Computed values

Q: What does DFT-r2SCAN give for InWO (P-1)?
A: The magnetic moment is 0.00 μ_B/atom.

Task: estimate the r2SCAN+rVV10 result for orthorhombic FeGa2S5 (Pnnm, No. 58).
Answer: magnetic moment 0.00 μ_B/atom

Q: What does r2SCAN+rVV10 give for trigonal Sc2TiSnO6 (P-3, No. 147)?
A: The magnetic moment is 0.00 μ_B/atom.

Q: What does r2SCAN+rVV10 give for orthorhombic Sb2Se2S (Pnma, No. 62)?
A: The magnetic moment is 0.00 μ_B/atom.

Task: estimate the DFT-r2SCAN result for monoclinic PtGaSi2 (C2/m, No. 12).
Answer: magnetic moment 0.00 μ_B/atom

Q: What does DFT-r2SCAN give for La6VN (P21/m)?
A: The magnetic moment is 0.00 μ_B/atom.

Q: What does DFT-r2SCAN give for Re2Si (Fddd)?
A: The magnetic moment is 0.00 μ_B/atom.

Task: estimate the DFT-r2SCAN result for Ca4P2Se (Cmcm).
Answer: magnetic moment 0.00 μ_B/atom

Q: What does r2SCAN+rVV10 give for tetragonal Ag2ZnSb (P4/nmm, No. 129)?
A: The magnetic moment is 0.00 μ_B/atom.

Q: What does r2SCAN+rVV10 give for orthorhombic ScGaSb2 (Pnma, No. 62)?
A: The magnetic moment is 0.00 μ_B/atom.

Q: What does DFT-r2SCAN give for monoclinic Cu2Be2GeO5 (P2/c, No. 13)?
A: The magnetic moment is 0.00 μ_B/atom.

Task: estimate the r2SCAN+rVV10 result for NiSi2Se5F (Pc).
Answer: magnetic moment 0.00 μ_B/atom

Task: estimate the DFT-r2SCAN result for rock-salt strontium selenide.
Answer: magnetic moment 0.00 μ_B/atom

Task: estimate the r2SCAN+U+rVV10 result for orthorhombic copper metaborate (CuB2O4) (Pbam, No. 55).
Answer: magnetic moment 0.00 μ_B/atom

Q: What does r2SCAN+rVV10 give for kravtsovite (PdAg2S)?
A: The magnetic moment is 0.00 μ_B/atom.

Task: estimate the r2SCAN+rVV10 result for Mg2CdBi2 (P21/m).
Answer: magnetic moment 0.00 μ_B/atom

Task: estimate the DFT-r2SCAN result for tetragonal LiTa12O12 (P4/mmm, No. 123).
Answer: magnetic moment 0.00 μ_B/atom

Task: estimate the DFT-r2SCAN result for monoclinic Cu2Ge2O5 (Cc, No. 9).
Answer: magnetic moment 0.00 μ_B/atom

Q: What does r2SCAN+U give for triclinic LuV2O6 (P-1, No. 2)?
A: The magnetic moment is 0.00 μ_B/atom.

Q: What does r2SCAN+U give for TiRu3O6 (P6/mmm) (remark: the magnetic order is undecided)?
A: The magnetic moment is 0.00 μ_B/atom.

Q: What does r2SCAN+U give for trigonal Li10MnVO7 (P3m1, No. 156)?
A: The magnetic moment is 0.00 μ_B/atom.

Q: What does r2SCAN+rVV10 give for rhombohedral SiSb4 (R-3, No. 148)?
A: The magnetic moment is 0.00 μ_B/atom.

Q: What does DFT-r2SCAN give for orthorhombic Mn2AlSi3B24 (Pmn2_1, No. 31)?
A: The magnetic moment is 0.00 μ_B/atom.

Q: What does DFT-r2SCAN give for AgGa3As2Se2 (P-4m2)?
A: The magnetic moment is 0.00 μ_B/atom.

Task: estimate the r2SCAN+U result for monoclinic GaTi4O8 (Cm, No. 8) (remark: the magnetic order is undecided).
Answer: magnetic moment 0.07 μ_B/atom

Task: estimate the DFT-r2SCAN result for tetragonal LaRh2Pt5Al4 (I4/mmm, No. 139).
Answer: magnetic moment 0.00 μ_B/atom

Q: What does r2SCAN+rVV10 give for trigonal AuVSe3 (P-3m1, No. 164) (remark: the magnetic order is undecided)?
A: The magnetic moment is 0.00 μ_B/atom.

Q: What does r2SCAN+U give for KFeO2 (Pna21)?
A: The magnetic moment is 0.00 μ_B/atom.

Q: What does r2SCAN+rVV10 give for tetragonal Y2Sc2ZrP3 (P4/nmm, No. 129)?
A: The magnetic moment is 0.00 μ_B/atom.

Q: What does r2SCAN+rVV10 give for gamma-GaSe (R3m)?
A: The magnetic moment is 0.00 μ_B/atom.

Q: What does DFT-r2SCAN give for orthorhombic PtAlNbO6 (Pna2_1, No. 33)?
A: The magnetic moment is 0.00 μ_B/atom.

Q: What does r2SCAN+rVV10 give for rhombohedral MgSn3As2Br2 (R3m, No. 160)?
A: The magnetic moment is 0.00 μ_B/atom.